First-principles data

| compound | symmetry | system | method | remark | formation energy from the elements [eV/atom] |
|---|---|---|---|---|---|
| CFLaY | No. 156 | 3 + 3 superlattice | PET-MAD-S 1.6 (machine-learned potential) | - | -1.75 |
| Be4CuMg | No. 216 | - | SevenNet-0 (machine-learned potential) | - | -0.03 |
| BiRuO3 | R3c | - | MACE-MPA-0 (machine-learned potential) | - | -1.10 |
| TiReS2Se2 | P3m1 | - | rev-vdW-DF2 | - | -0.73 |
| Li4Hf2TaV | Pmm2 | 2 + 2 superlattice | PET-OMAD-S (machine-learned potential) | - | 0.42 |
| ordered In0.5Ga0.5S | - | isolated sheet | PET-OMAD-S+D3(BJ) (machine-learned potential) | - | -0.55 |
| CSSiSn | - | isolated sheet | DFT (PBEsol) | doubtful: it includes the strain energy of another functional's geometry | 0.30 |
| CoGe2NiSi2 | No. 160 | 2 + 2 superlattice | DFT (r2SCAN) | - | -0.22 |
| PdPtGeSi | Pmn21 | 2 + 2 superlattice | DFT (PBE) | doubtful: it includes the strain energy of another functional's geometry | -0.52 |
| ordered BaZr0.5Ti0.5O3 | No. 25 | - | DFT (r2SCAN) | - | -3.50 |
| AgTa | No. 129 | - | PET-OMAD-S (machine-learned potential) | - | 0.24 |
| ClNTh | No. 129 | - | PET-MAD-S 1.6 (machine-learned potential) | - | -2.48 |